Computed values

crystal; case; method; remark; result
alpha-Al2O3; Ru_i, charge 0, spin 1, about S6 symmetry, nucleus: O with 4 Al at 1.86 to 2.13 Å and 1 Ru at 2.22 Å, 2.22 Å from the atom with the most spin, mean of 6 alike; HSE06 hybrid DFT; the ground state is unsure; "¹⁷O hyperfine coupling (A_xx + A_yy + A_zz)/3 -35.9 MHz; A_dip(¹⁷O) (A∥ = A_iso + 2A_dip) -5.75 MHz; e²qQ/h for ¹⁷O -1.44 MHz; EFG asymmetry (V_xx − V_yy)/V_zz 0.81; Voronoi atomic spin population ρ 0.066 electrons; l = 0 projected spin population in the atom's PAW sphere 0.008 electrons"
cluster of 5 ruthenium atoms on the (101) face of α-cristobalite SiO2 bearing 4.9 NH2 groups per square nanometer; lowest form found, unreacted with the surface; r²SCAN+rVV10; "this method missed its lab check; may include a change of the surface itself; an atom lies within the surface; includes a change of depth between the clusters; rests on an intact structure that is metastable against reacting with the surface; the program warned about an electronic state; the surface is metastable, as it has a lower form"; reaction energy for cluster(N) → cluster(N−1) + isolated adatom, all adsorbed 3.17 eV